Calculated properties

[MACE-MPA-0 (machine-learned potential)] tetragonal barium strontium hafnium oxide BaSrHf₂O₆ (space group P4/mmm, tetragonal): mean atomic volume = 14.5 Å³ per atom
[GGA-PBEsol] rhombohedral ordered Mg₀.₅Zn₀.₅O (11-20) surface (space group R-3m, rhombohedral), thickness t = 4.5 Å: surface energy per unit area = 2.00 J/m²
[GGA-PBEsol] MoCoSi (space group Pnma), (001) surface, 10.4 Å film (remark: doubtful: it includes the strain energy of another functional's geometry): surface energy per unit area = 3.20 J/m²
[GGA-PBEsol] Sb2Te3 (space group Immm), (100) surface, 6.5 Å film: surface energy per unit area = 0.29 J/m²
[GGA-PBEsol] rhombohedral ordered AlAs₀.₅Sb₀.₅ (space group R3m, rhombohedral), germanium at the antimony position, site fraction 1/7: calculated largest energy gap near the Fermi level = 0.418 eV, calculated E_LUMO − E_HOMO = 0.000 eV
[GGA-PBEsol] SnSiO4 (space group P21): CBM effective mass = 0.52 m₀
[GGA-PBEsol] monoclinic Al₂Zr₄SbP (space group Pm, monoclinic): mean atomic volume = 19.1 Å³ per atom
[r²SCAN] orthorhombic zirconium titanium tantalum silicide ZrTi₂TaSi₈ (space group Pmm2, orthorhombic), antimony at the silicon position (site 4 of 8), dopant: Sb, 12.5%: lattice parameter along the a axis = 3.676 Å, length of lattice vector b = 3.695 Å, c lattice constant = 14.11 Å, average distance from the dopant site to its 8 nearest neighbors = 2.705 Å, atomic volume change ΔΩ/Ω0 = 6.729 %
[PET-OMat-S (machine-learned potential)] rhombohedral scandium bismuth aluminum oxide ScBiAl₂O₆ (space group R3, rhombohedral), neutral vacant scandium site, supercell size: 40 atoms, reference: pure elements: E_form = 10.53 eV
[LDA] tetragonal Ge₂Si (space group I4/mmm, tetragonal), freestanding sheet, layer number N = 1: energy of cleavage = 0.84 J/m²
[r²SCAN] trigonal Al₃GaN₃P (11-20) surface (space group P3m1, trigonal), thickness t = 5.0 Å: ionization potential (IP) = 5.32 eV
[r2SCAN+D3(BJ)-ATM+SOC] rhombohedral Ti₂CN (space group R-3m, rhombohedral), selenium at the nitrogen position, dopant: Se, 14.3%: mean density of states in a window of roughly ±0.4 eV centred on EF = 0.332 states/eV per atom
[GGA-PBEsol] orthorhombic Li₂GeO₃ (110) surface (space group Cmc2₁, orthorhombic), thickness t = 14.3 Å: E_vac − E_CBM = 2.63 eV
[vdW-DF-C09] Ir (001) surface, thickness t = 21.1 Å: mean density of states in a window of roughly ±0.2 eV centred on EF = 0.975 states/eV per atom
[GGA-PBE] hexagonal Mn₃Ir intermetallic (space group P6₃/mmc, hexagonal), neutral manganese on the iridium site, 24-site supercell (remark: doubtful: the run may have ended in a false, metastable or unconverged electronic or spin state): mean density of states in a window of roughly ±0.4 eV centred on EF = 1.207 states/eV per atom, M_tot per cell = 0.016 μ_B, highest spin magnetic moment among all atomic sites = 0.095 μ_B
[PET-OMat-S (machine-learned potential)] orthorhombic AlGa₃AsP₂Sb (space group Pmm2, orthorhombic): shear modulus (VRH average) = 38.90 GPa, E_VRH = 96.63 GPa, max. Γ phonon freq. (computed cell) = 386.3 cm⁻¹, mixing energy relative to Ga₃AlAs₃Sb and Ga₃AlP₃Sb in the Pmm2 structure = 11.24 meV/atom